Computed values

RPBE + defect scattering theory gives B in an interstitial position (B$_{i}$) in cubic Nb (Im$\bar{3}$m) a specific residual resistivity (dilute limit) of 6.10 μΩ cm per at.%.

r2SCAN+rVV10 predicts that vacancy-compensated Mn-doped Pca2₁ ZrO$_{2}$, Mn on 6.25% of cation sites and vacancies on 3.12% of O sites (stress-free, one quasi-random Zr30Mn2O62 cell, uniform polarization reversal through the tetragonal structure) (remark: this method missed its lab check; probably an upper bound; real films switch at far lower fields) has an intrinsic E$_{c}$ from the steepest slope of the path (forward) of 7.7 MV/cm and an E$_{c}$,int from the path's maximum slope, backward direction of 3.8 MV/cm.

rev-vdW-DF2 gives solid Zn4(C4H10NO)3(OMe)(Me)4 (C4H10NO has SMILES CCN([O-])CC) (molecular crystal, space group R3, 1 formula unit per primitive cell) a smallest intermolecular Zn–C separation of 4.37 Å.

scalar-relativistic ωB97M-V gives an isolated system of one neutral calcium atom and one neutral iodine atom (lowest electronic state found, relative to the separate atoms) (remark: not checked against measurements) an interatomic potential at 0.6 Å of 1046.4 eV, an interatomic potential at 0.7 Å of 626.8 eV, an interatomic potential at 0.8 Å of 402.7 eV, an interatomic potential at 0.9 Å of 270.9 eV, an interatomic potential at 1 Å of 187.3 eV and an interatomic potential at 1.1 Å of 130.3 eV.

HSE gives V_Si near SiO$_{2}$/4H-SiC on the polar (0001) and (000-1) faces (0.7 Å into the 4H-SiC from interface 1, the Si face, (0001), of 4H-SiC against SiO2, at a site bonded to 3 C + 1 O) (remark: one site in one model; the defect moves or rebonds away from this site; this method missed its lab check) a C$\bar{1}$3 A$_{iso}$ for the atom with the most unpaired spin in the +1 charge state of 109.9 MHz.

PBE0-D3(BJ)/SMD//B3LYP-D4 gives the reaction NH$_{2}$OH + SiH$_{2}$(SiH$_{3}$)$_{2}$ → SiH$_{2}$(ONH$_{2}$)(SiH$_{3}$) + SiH$_{4}$ in aqueous solution (undissociated molecules at 1 mol/L in pure water, no explicit solvent) (remark: checked against only a few measurements) a free-energy change ΔG from reactants to products at 25 °C of -41.4 kJ/mol.

CCSD(T)//ωB97X-D3(BJ) predicts that the dissociative (e,2e) reaction of gas-phase BCl leading to Cl⁺ and atomic B (remark: not checked against measurements) has a thermodynamic threshold (T = 0 K) of 18.11 eV.

r²SCAN gives Cl_N in a stack of (010)-oriented m-ZrO$_{2}$ between (001)-oriented TiN electrodes with an O excess of 5.5 nm⁻² (in the electrode's outer plane at interface 1, at a site bonded to 5 Ti, 9.2×10¹³ per cm²) (remark: one site in one model; includes a wider rearrangement of the stack; not checked against measurements) an E$_{form}$ (E$_{F}$ = electrode Fermi level, μ referenced to molecular Cl$_{2}$ and N$_{2}$) of 1.12 eV.

PBE0-D3(BJ)//ωB97X-D3(BJ) predicts that the gas-phase dissociative electron attachment e⁻ + CrOBr3 → CrOBr2 + Br⁻ (remark: not checked against measurements) has a thermodynamic threshold (T = 0 K) of -1.63 eV.

LC-ωPBE-D3(BJ)/SMD//B3LYP-D4 gives the splitting of the silicon model compound Si(OH)$_{3}$-SiH$_{3}$ at the Si-Si bond by HF in water (4 further explicit waters, etchant at 1 mol/L, associative path) (remark: this method missed its lab check) a reactant-complex free energy at 25 °C, referenced to the free reactants of 21.4 kJ/mol, an activation free energy from the separated reactants to the first transition state (Si–F bond formation) at 25 °C of 61.2 kJ/mol, a ΔG(INT1, adduct) at 25 °C relative to separated reactants of 40.5 kJ/mol, a ΔG(TS2, Si–Si cleavage) vs. separated reactants at 25 °C of 86.3 kJ/mol, a Gibbs free energy change at 25 °C from the separated reactants to the second intermediate, with the bond broken and a new group bonded to the central atom of 75.0 kJ/mol and a G$_{rel}$ of the 3rd TS (H transfer, T = 25 °C, zero at separated reactants) of 76.5 kJ/mol.

r2SCAN ΔSCF on r2SCAN+rVV10 geometries predicts that a surface Hf atom (bonded to 5 O, and to O of the adsorbate; 2.4 Å below the adsorbate-free surface's top heavy atom) beside reacted HCHO (turned into CH3O2 (with OH from the slab, on Hf)) on amorphous HfO$_{2}$ bearing 6.7 OH groups per square nanometer (coverage 0.84 per nm²) (remark: its lab check passed, but had no case like this; one small patch, and a learned potential made the glass; other products may be lower; less sure for a transition metal in a compound) has a hafnium 4f7/2 core-electron binding energy shift (ΔCEBE) from the same level in the substrate of 0.37 eV, a Hf 4f7/2 XPS shift due to initial-state effects, measured from the substrate's own peak of 0.15 eV and a core-hole screening contribution to the Hf 4f7/2 BE shift relative to the substrate signal of 0.22 eV.

scalar-relativistic MP2 gives an isolated system of one neutral neon atom and one neutral rhodium atom (lowest electronic state found, relative to the separate atoms) (remark: not checked against measurements; less sure, as one determinant describes the pair poorly) an interatomic potential at 0.9 Å of 110.7 eV, an interatomic potential at 1.6 Å of 4.599 eV and an interatomic potential at 1.8 Å of 1.770 eV.

transition-state theory on ωB97M-V//PBE0-D3(BJ) predicts that the gas-phase reaction HfCp2Me2 + HF → HfCp2MeF + CH4 (remark: not checked against measurements; the reactants first form a complex; the barrier from the reactants' complex may be much higher) has a decadic logarithm of the rate per molecule (s⁻¹) at T = 200 °C with 100 Pa of the co-reactant of 2.1, a decadic logarithm of the rate per molecule (s⁻¹) at T = 300 °C with 100 Pa of the co-reactant of 2.1 and a decadic logarithm of the rate per molecule (s⁻¹) at T = 400 °C with 100 Pa of the co-reactant of 2.2.

r2SCAN on r2SCAN+rVV10 geometries gives a surface Ru atom (bonded to 9 Ru, and to Cl and Si of the adsorbate; level with the adsorbate-free surface's top heavy atom) beside reacted SiH2Cl2 (split into Cl2Si (on Ru) and 2 × H (on Ru)) on Ru(0001) (clean surface) (coverage 0.99 per nm²) (remark: other products may be lower) an atoms-in-molecules (AIM) charge on Ru in the ground state of 0.07 e and a Bader atomic charge q(Ru) in the core-hole final state, hole charge counted of -0.21 e.

r2SCAN+rVV10 gives initially bare amorphous InGaZnO4, after adsorbing 12.0 H per nm² (1.16 nm² cell) (remark: a rebuilt layer, which a real surface needn't reach; from a provisional projection; one patch of a glass that a learned potential made) a ⟨ICOHP⟩ of intact Ga–O back bonds before modification (lifted surface Ga bearing 1 added H) of -6.46 eV and a mean ICOHP after surface treatment for the intact gallium–oxygen back bonds of a lifted surface Ga attached to 1 added H of -5.47 eV.

PBEsol on r2SCAN+rVV10 geometries gives perovskite SrTiO3 with 1 La for Sr and 1 Al for Ti in 4 formula units (lowest arrangement found, (001) film at +1% biaxial strain, space group P1, pseudocubic axes a ≤ b) (remark: not checked against measurements; for one orientation of the dopants) an average a-axis dynamical effective charge of titanium of 6.49 e, a mean Born charge of titanium in the b direction of 6.32 e, a ⟨Z*$_{cc}$⟩ of Ti of 6.57 e, an average a-axis dynamical effective charge of aluminum of 3.90 e, a mean Born charge of aluminum in the b direction of 3.93 e and a ⟨Z*$_{cc}$⟩ of Al of 3.98 e.

HSE06-D3(BJ)//r2SCAN+rVV10 gives the reaction C4H9S* → C4H8 + SH* at a full inhibitor layer of butanethiol (bound by BuSH + OH* → C4H9S* + H2O; 4.1 per nm²) on amorphous MoO$_{3}$ with 4.1 OH/nm² (model of the native oxide on Mo) (1.46 nm² cell) (remark: r2SCAN+rVV10 missed its lab check on layers' densities and losses; its electronic state is in doubt; may be too low, as electrons probably enter the slab's coarsely sampled conduction band; one patch of a glass that a learned potential made) an activation barrier of 2.16 eV, a ΔE$_{rxn}$ (adsorbed products) of 1.09 eV, an E$_{rxn}$, separated final state of 1.76 eV and a by-product desorption energy of 0.68 eV.

B3LYP-D4/C-PCM predicts that the first transition state in the aqueous cleavage of the Si-N bond of Si(NH2)2(OH)-NHSiH3 (a cluster model of silicon nitride) by H2O2 (keeping its O-O bond) (3 further explicit waters, etchant at 1 mol/L, associative path; at this point: Si-O forms) has an interatomic distance r(Si-N) for the bond to the departing group of 1.732 Å, a magnitude of the imaginary wavenumber of 130 cm⁻¹, a length of the forming Si–O bond of 2.447 Å and an angle between the incoming and leaving groups at the reaction center of 174 °.

GGA-PBEsol predicts that an individual Zn adatom on top of the second pseudomorphic Zn layer on Cu(111) (remark: not checked against measurements; the added element's arrangement is assumed) has an adatom migration barrier for hopping in the most favorable direction of 0.010 eV.

LAK on r2SCAN+rVV10 geometries gives hexagonal 2H-WSe$_{2}$ (P63/mmc) with Se sites 1% occupied by As (3.2×10²⁰ dopants/cm³) (bulk layered crystal, periodic array of neutral dopants, at the undoped r2SCAN+rVV10 lattice, no spin-orbit coupling) (remark: the same calculation in HSE06 missed its lab check; the sampled k-points may miss some valleys) an optical effective mass of holes m*$_{opt}$ of 0.864 m_e and an unscreened plasma frequency of 0.717 eV.

r2SCAN+rVV10 gives a loss peak (mostly the Ge-H stretch of GeH bonded to three Si) in the infrared difference spectrum (after less before, reacting groups only, field normal to the surface, 20 cm-1 line width) of the step Cl* + H* → HCl(g) (at two bonded surface atoms (Si-Cl and Ge-H)) on otherwise H-saturated Si(110) surface (1.3 nm² cell) (remark: not checked against measurements; this method's intensities are noisy on Si and Ge, and weak ones by twofold or more; the product may have lower forms) an IR band strength lost per cell, taken as that of one line with the same peak amplitude of 13 km/mol.

HISS predicts that an O vacancy near the interface of amorphous SiO2 on amorphous InGaZnO4 (model 2) (1.3 Å into the amorphous InGaZnO4 from interface 2, at a site bonded to 2 In + 1 Zn, Fermi level at the VBM of amorphous InGaZnO4, against O2 molecules) (remark: one site in one model; a lower structure may be missing; not checked against measurements) has an E$_{form}$(q = +2) of -3.02 eV.

ωB97X-D3(BJ) predicts that the gas-phase abstraction Co(tmeda)Cl2 + H → Co(CH3N(CH3)CH2CHN(CH3)CH3)Cl2 + H2 (tmeda: tetramethylethylenediamine) (remark: spin-contaminated) has a ΔS$_{rxn}$ at 298 K and 1 bar of 34.5 J/(mol K) and a zero-point energy correction to the reaction enthalpy of -9.9 kJ/mol.

r2SCAN+rVV10 gives vacancy-compensated Al-doped Pca2₁ Hf$_{0.5}$Zr$_{0.5}$O$_{2}$, Al on 6.25% of cation sites and vacancies on 1.56% of O sites ((001) film at -1% biaxial strain, one quasi-random Hf15Zr15Al2O63 cell, lowest unconstrained path found for polarization reversal in 32 formula units) a transition-state cell volume normalized per cation site of 32.81 Å³ and a calculated energy gap (at the transition state) of 4.00 eV.

r2SCAN+rVV10 predicts that a free-standing (001) film of 6 cation layers cut from polar orthorhombic (Pca21) Hf0.5Zr0.5O2 (polar axis c, Hf and Zr in alternate planes, 1×2 cell, with 2 × (OH⁻ added on the positive face and H⁺ added on the negative face) per 53 Å² cell) (remark: not checked against measurements; sensitive to the arrangement of H; the k-mesh can miss a band edge) has an electron affinity E$_{vac}$ − E$_{C}$ (bulk E$_{C}$, surface with positive bound polarization charge) of 2.20 eV and an E$_{vac}$ − E$_{CBM}$(bulk) at the negative polar face of 1.24 eV.

DFT-LDA gives sodium- and aluminum-codoped wurtzite ZnO, with 4.17% and 4.17% of cation sites occupied, respectively (stress-free, one quasi-random Zn44Na2Al2O48 cell, single domain) (remark: not checked against measurements) an elastic stiffness coefficient c11 (Voigt notation) of 214 GPa, an elastic stiffness coefficient c12 (Voigt notation) of 133 GPa, an elastic stiffness coefficient c13 (Voigt notation) of 118 GPa, an elastic stiffness coefficient c33 (Voigt notation) of 227 GPa and an elastic stiffness coefficient c44 (Voigt notation) of 38 GPa.

LAK on r2SCAN geometries gives an In atom (bonded to 4 O; to 5 O without the defect; 2.05 Å from the defect) at an O vacancy (charge 0; the missing O was bonded to 3 In; nearest metals In at 1.7 Å, In at 2.1 Å, In at 2.1 Å, In at 3.1 Å and In at 3.6 Å) in amorphous phase of In-Ga-Zn-O with 10:1:1 cation stoichiometry (remark: such values missed their lab check, which had only other elements; a learned potential made the glass) a quadrupole coupling constant C_Q of ¹¹⁵In of 232 MHz.

HSE gives V_N near the Al$_{2}$O$_{3}$/Al$_{0.25}$Ga$_{0.75}$N(0001) interface (1.5 Å into the Al0.25Ga0.75N from interface 1, the Ga face, (0001), of Al0.25Ga0.75N against Al2O3, at a site bonded to 1 Al + 3 Ga) (remark: one site in one model; the defect moves or rebonds away from this site; not converged with the cell's size; this method missed its lab check) an effective correlation energy U_eff at charge state +2 of -0.10 eV and an effective correlation energy U_eff at charge state +1 of 2.60 eV.

rev-vdW-DF2//r2SCAN+rVV10 predicts that the etch reaction NiCl2(s) + 2 CH4(g) → Ni(CH3)2(g) + 2 HCl(g) of bulk solid phase of NiCl$_{2}$ (R-3m) (remark: only r2SCAN+rVV10 has a lab check's verdict; another spin state is close in energy) has an energy change of the overall reaction per etched atom of 4.94 eV.

ωB97M-V//ωB97X-D3(BJ) predicts that the gas-phase dissociation CF2=CFCH=CH2⁻ → CH2CCFCF2 + H⁻ (parent molecule: 1,1,2-trifluoro-1,3-butadiene) (remark: not checked against measurements) has a fragmentation energy at 0 K of 3.71 eV.

r2SCAN-D4//ωB97X-D3(BJ) predicts that the gas-phase dissociation Zr(NH2)2(NMe2) → Zr(NH2)2 + NMe2 (remark: not checked against measurements; a ground state's spin is unsure) has a bond dissociation energy at 0 K of 3.89 eV.

HSE06 on r2SCAN geometries predicts that an In atom (neighbours O at 2.08, 2.12, 2.12 and 2.18 Å; nearest metal Zn at 2.81 Å; 1.96 Å from the defect) with the most spin in its sphere at an O vacancy (charge +1; the missing O was bonded to 3 In and 1 Zn; nearest metals In at 2.0 Å, Zn at 2.0 Å, In at 2.4 Å, In at 2.8 Å and Zn at 3.7 Å) in amorphous phase of In-Ga-Zn-O with 1:1:2 cation stoichiometry (remark: not checked against measurements; a learned potential made the glass; this method's Ga and In couplings were 30 to 70% too small in two measured radicals; the isotropic part lacks core polarization; this form is never the stable one in HSE06) has an isotropic ¹¹⁵In HFCC of 2507 MHz, a ¹¹⁵In A-tensor principal value (smallest by absolute value) of 2439 MHz, an intermediate-magnitude principal value of the ¹¹⁵In hyperfine tensor of 2445 MHz and a largest-magnitude eigenvalue of the In-115 hyperfine matrix of 2636 MHz.